Ta2NbSe6H3 (space group Cm) by rVV10 → ΔE_f -0.69 eV per atom
Sc2LiAlGa (space group Pmc21) by r2SCAN+rVV10 → ΔE_f -0.39 eV per atom